AgV4S8 [F-43m]
functional: r2SCAN meta-GGA
interband ε2 (0.5 eV): 8.7
interband ε2 (0.75 eV): 19
interband ε2 (1 eV): 8.7
interband ε2 (1.25 eV): 16
interband ε2 (1.5 eV): 12
interband ε2 (2 eV): 9.9